crystal & space group & case & method & theoretical band gap E$_g$ [eV] \\
\hline
ScInN2 & P4/mmm & +1% uniaxial strain along [110] & LAK & 1.2 \\